Bi on Si's site in α-quartz SiO2 (P3221) (charge +1, atom: Si with 4 O at 1.60 to 1.67 Å, 3.3 Å from the defect) was studied in r2SCAN, where its ground-state partial charge on silicon from Bader analysis equals 3.22 e and its change in Si Bader charge relative to the perfect crystal equals -0.01 e. A surface Si atom (bonded to 4 Ni and Si, and to F of the adsorbate; 0.1 Å above the adsorbate-free surface's top heavy atom) beside reacted CF3 (split into CF2 (on Si) and F (on Si)) on clean NiSi(010) (Pnma setting, b the shortest axis) (adsorbate coverage of 0.89 per nm²) was studied in r2SCAN on r2SCAN+rVV10 geometries (remark: the thin slab distorts; the surface is metastable, as it has a lower form; other products may be lower), where its Bader effective charge of silicon in the ground state equals 1.20 e and its Bader charge of Si with the core hole (hole charge included) equals 0.52 e. A Si atom (in C3H9Si; bonded to 3 C, and to 3 Mo of the surface) of the adsorbed product of the step SiHMe3 → SiMe3* + H* on clean (110) surface of molybdenum (adsorbate coverage of 0.89 per nm²) was studied in r2SCAN on r2SCAN+rVV10 geometries (remark: the product may have lower forms), where its Bader effective charge of silicon in the ground state equals 1.77 e, its Bader charge of Si with the core hole (hole charge included) equals 0.94 e and its core-hole-induced increase in the adsorbate's Bader electron count (overestimates CT) equals 0.85. Within r2SCAN on r2SCAN+rVV10 geometries, a surface Si atom (bonded to 3 Si, and to Cl of the adsorbate; 0.3 Å below the adsorbate-free surface's top heavy atom; one of 2 alike) beside reacted SOCl2 (split into OS (on Si) and 2 × Cl (on Si)) on bare Si(100), with buckled dimers (p(2×2)) (coverage 0.85 per nm²) (remark: other products may be lower) is found to have a Bader effective charge of silicon in the ground state of 0.63 e, a Bader charge of Si with the core hole (hole charge included) of -0.51 e and a CLS_max − CLS_min for Si 2p3/2 over like atoms (initial state) of 0.12 eV. A Si atom (in C6H15O3Si; bonded to 3 O, and to 2 O of the surface) of the adsorbed product of the step O-H* + Si(OEt)4 → O-Si(OEt)3* + EtOH on OH-terminated m-HfO2(-111) (terminal OH: 2.3 nm⁻², bridging OH: 2.3 nm⁻²) (adsorbate coverage of 0.76 per nm²) was studied in r2SCAN on r2SCAN+rVV10 geometries (remark: the product may have lower forms), where its Bader effective charge of silicon in the ground state equals 3.21 e, its Bader charge of Si with the core hole (hole charge included) equals 3.34 e and its core-hole-induced increase in the adsorbate's Bader electron count (overestimates CT) equals 0.42. Within r2SCAN, a defect pair of the O interstitial and a C substitutional on N (O_i–C_N) in β-Si3N4 (charge -1, on the N site with 3 Si at 1.73 to 1.74 Å, atom: Si with 3 N at 1.72 to 1.74 Å and 1 C at 1.84 Å, 1.8 Å from the defect) is found to have a ground-state partial charge on silicon from Bader analysis of 3.00 e and a change in Si Bader charge relative to the perfect crystal of -0.08 e. A Si atom (bonded to O and 3 C) of intact adsorbed SiMe3(OMe) on pristine CoSi2(111) terminated by a complete Si–Co–Si triple layer (adsorbate coverage of 0.91 per nm²) was studied in r2SCAN on r2SCAN+rVV10 geometries (remark: the hole is probably overscreened in this small cell), where its Bader charge of Si with the core hole (hole charge included) equals 2.10 e and its core-hole-induced increase in the adsorbate's Bader electron count (overestimates CT) equals 0.39. A Si atom (in Cl2HSi; bonded to H and 2 Cl, and to Ge of the surface) of reacted SiHCl3 (split into Cl2HSi (on Ge) and Cl (on Ge)) on clean Ge(100)-p(2×2) surface with asymmetric dimers (adsorbate coverage of 0.78 per nm²) was studied in r2SCAN on r2SCAN+rVV10 geometries (remark: other products may be lower), where its Bader effective charge of silicon in the ground state equals 2.13 e, its Bader charge of Si with the core hole (hole charge included) equals 1.39 e and its core-hole-induced increase in the adsorbate's Bader electron count (overestimates CT) equals 0.70. A Si substitutional on N (Si_N) in C1 N1 Ti2 (I41/amd, #141) (ordered alloy) was studied in r2SCAN, where its partial charge on silicon from Bader analysis equals -1.05 e, its atomic magnetic moment of silicon equals 0.0 μ_B, its V_rel equals 12.6 Å3 and its nearest Si–Ti separation equals 2.31 angstrom. an Si atom inserted into amorphous WSi2 (relaxation started from the biggest holes in the network, averaged over sites) was studied in r2SCAN (remark: a learned potential made the glass), where its Bader charge of Si at the transition state of the easiest hop equals -0.11 e, its QTAIM atomic volume of Si at the saddle point of the hop with the smallest migration barrier equals 15.4 Å3, its magnetic moment on Si at the transition state for the lowest-energy-barrier hop equals 0.0 μ_B and its minimum Si–neighbour separation at the saddle point of the most facile hop equals 2.29 angstrom. Within r2SCAN on r2SCAN+rVV10 geometries, a Si atom (in Cl3Si; bonded to 3 Cl, and to O of the surface) of the adsorbed product of the step O-H* + SiCl4 → O-SiCl3* + HCl on hydroxylated monoclinic ZrO2(-111), with 4.5 bridging OH per nm² (coverage 0.75 per nm²) (remark: the product may have lower forms) is found to have a Bader effective charge of silicon in the ground state of 2.98 e, a Bader charge of Si with the core hole (hole charge included) of 2.60 e and a core-hole-induced increase in the adsorbate's Bader electron count (overestimates CT) of 0.34. Within r2SCAN, a defect pair of a native C interstitial and a B substitutional on Si (C_i–B_Si) in 4H-SiC (P63mc, #186) (4H host, defect of charge -1 at the Si site having 4 C atoms between 1.88 and 1.89 Å away) is found to have a Si Bader charge averaged over 2 atoms located 3.1 Å from the center of the defect of 2.75 e, a Si Bader charge averaged over 2 atoms located 3.2 Å from the center of the defect of 2.74 e, a Si Bader charge averaged over 2 atoms located 3.3 Å from the center of the defect of 2.74 e, a C Bader charge (one atom, 3.5 Å from the defect center) of -2.75 e and a C Bader charge averaged over 2 atoms located 4.6 Å from the center of the defect of -2.74 e. Within r2SCAN, Si on Ta's site at the stacking fault on (0001) in TaSi2 (P6222) (with a shift of 1/6[2-1-10]) is found to have a Q_Bader(Si), site nearest the fault plane of -0.18 e, a shortest interatomic distance from Si at the site adjacent to the fault plane (closest site) of 2.351 angstrom, a net atomic charge of Si from Bader analysis, far from the fault of -0.11 e, a shortest interatomic distance to Si at a site far from the fault of 2.379 angstrom and a relaxation volume at a bulk-like site far from the fault plane of 1.0 Å3. Within r2SCAN, F on O's site next to F on O's site in Si2N2O (Cmc21) (charge 0) is found to have a Si Bader charge (one atom, 2.9 Å from the defect center) of 3.10 e, a N Bader charge averaged over 2 atoms located 3.0 Å from the center of the defect of -2.30 e, a N Bader charge averaged over 2 atoms located 3.1 Å from the center of the defect of -2.30 e, a N Bader charge (one atom, 4.4 Å from the defect center) of -2.30 e, a N Bader charge (one atom, 4.6 Å from the defect center) of -2.30 e and an O Bader charge (one atom, 4.7 Å from the defect center) of -1.63 e. A Si atom (in ClH2Si; bonded to 2 H and Cl, and to As of the surface) of reacted SiH2Cl2 (split into ClH2Si (on As) and Cl (on Ga)) on bare, unpassivated (110) GaAs (adsorbate coverage of 0.74 per nm²) was studied in r2SCAN on r2SCAN+rVV10 geometries (remark: other products may be lower), where its Bader effective charge of silicon in the ground state equals 2.38 e, its Bader charge of Si with the core hole (hole charge included) equals 1.28 e and its core-hole-induced increase in the adsorbate's Bader electron count (overestimates CT) equals 0.94. Within r2SCAN on r2SCAN+rVV10 geometries, a Si atom (bonded to 2 N and 2 C) of intact adsorbed SiMe2(NMe2)2 on clean (111) surface of rhodium (adsorbate coverage of 1.01 per nm²) (remark: the hole is probably overscreened in this small cell) is found to have a Bader charge of Si with the core hole (hole charge included) of 2.28 e and a core-hole-induced increase in the adsorbate's Bader electron count (overestimates CT) of 0.52. Within r2SCAN, a Si substitutional on N (Si_N) in Mo2 N1 (I41/amd, #141) is found to have a partial charge on silicon from Bader analysis of -0.31 e, an atomic magnetic moment of silicon of 0.0 μ_B, a V_rel of 12.8 Å3, a nearest Si–Mo separation of 2.27 angstrom and a nearest Si–N separation of 2.85 angstrom. A native Ge interstitial (Ge_i) in zincblende Si0.5Ge0.5 (ordered alloy, charge state 0) was studied in r2SCAN (remark: metastable, as the same atoms form a lower defect; leaves out electrons in basins with no nucleus), where its Si Bader charge averaged over 2 atoms located 4.1 Å from the center of the defect equals 0.34 e, its Ge Bader charge averaged over 4 atoms located 4.5 Å from the center of the defect equals -0.33 e and its Ge Bader charge averaged over 2 atoms located 6.3 Å from the center of the defect equals -0.39 e. A surface Si atom (bonded to 2 Si and 3 Ti, and to F of the adsorbate; 0.1 Å below the adsorbate-free surface's top heavy atom) beside reacted WF6 (split into F4W (on Si and Ti), F (on Si and Ti) and F (on Ti)) on pristine C54 TiSi2(001) (adsorbate coverage of 0.64 per nm²) was studied in r2SCAN on r2SCAN+rVV10 geometries (remark: the thin slab distorts; the surface is metastable, as it has a lower form; other products may be lower), where its Bader effective charge of silicon in the ground state equals 0.15 e and its Bader charge of Si with the core hole (hole charge included) equals -0.33 e. Within r2SCAN on r2SCAN+rVV10 geometries, a Si atom (in SiH3; bonded to 3 H, and to O of the surface) of the adsorbed product of the step O-H* + SiH3(NiPr2) → O-SiH3* + HNiPr2 on amorphous InGaZnO4 surface at a coverage of 6.9 OH per nm² (adsorbate coverage of 0.86 per nm²) (remark: one small patch, and a learned potential made the glass; the surface is metastable, as it has a lower form; the product may have lower forms) is found to have a Bader effective charge of silicon in the ground state of 2.79 e, a Bader charge of Si with the core hole (hole charge included) of 2.19 e and a core-hole-induced increase in the adsorbate's Bader electron count (overestimates CT) of 0.30. Si diffusing by the vacancy mechanism in N1 Ti1 (Fm-3m, #225) (occupying the Ti lattice site, associated with a missing Ti atom) was studied in r2SCAN, where its net atomic charge of Si from Bader analysis, lowest-energy state equals 3.08 e, its magnetic moment of Si in the lowest-energy state equals 0.0 μ_B, its defect-induced volume change upon relaxation, lowest-energy state equals -5.7 Å3 and its d_min(Si-N) in the lowest-energy configuration equals 1.85 angstrom. Si diffusing by the vacancy mechanism in Os (P63/mmc, #194) (occupying the Os lattice site, associated with a missing Os atom) was studied in r2SCAN, where its QB(Si, TS) from Bader charge analysis equals 1.05 e, its μ(Si) at the transition state equals 0.0 μ_B, its relaxation volume at the saddle point equals -2.9 Å3 and its minimum Si-Os distance at the transition state equals 2.33 angstrom. Within r2SCAN, Si on Ta's site at the top of the slip by 1/2[1-11] on (110) in Ta (Im-3m, #229) is found to have a Q_Bader(Si), site nearest the fault plane of -1.17 e, a shortest interatomic distance from Si at the site adjacent to the fault plane (closest site) of 2.725 angstrom, a net atomic charge of Si from Bader analysis, far from the fault of -1.13 e, a shortest interatomic distance to Si at a site far from the fault of 2.844 angstrom and a relaxation volume at a bulk-like site far from the fault plane of -4.8 Å3. Within r2SCAN on r2SCAN+rVV10 geometries, a Si atom (in SiH; bonded to H, and to 3 Ir of the surface) of reacted SiH2 (split into SiH (on Ir) and H (on Ir)) on clean (111) surface of iridium (adsorbate coverage of 0.98 per nm²) (remark: other products may be lower) is found to have a Bader effective charge of silicon in the ground state of 1.93 e, a Bader charge of Si with the core hole (hole charge included) of 0.56 e and a core-hole-induced increase in the adsorbate's Bader electron count (overestimates CT) of 2.03.